Simulation summary

At the HSE06 level, a neutral missing silicon atom in SrIr₂Si₂ (I4/mmm) (45-atom host supercell) shows a near-Fermi-level density of states (DOS, window half-width ≈ 0.4 eV) of 0.254 states/eV per atom. According to LDA, a neutral Se-on-Mo antisite (site 3 of 3) in Mo3ReS4Se4 (Pmm2) (24-atom cell) has a near-Fermi-level density of states (DOS, window half-width ≈ 0.4 eV) of 0.393 states/eV per atom. At the LDA level, a neutral Fe vacancy (site 1 of 4) in Fe15Pd (Pm-3m) (32-atom cell) shows a near-Fermi-level density of states (DOS, window half-width ≈ 0.4 eV) of 1.100 states/eV per atom, a spin polarisation near the Fermi level of 13.88 %, a net μ_spin per cell of 62.96 Bohr magnetons and a largest atomic spin magnetic moment of 2.310 Bohr magnetons. At the HISS level, TaW₄MoN₆ (P3m1) shows a near-Fermi-level density of states (DOS, window half-width ≈ 0.4 eV) of 0.541 states/eV per atom.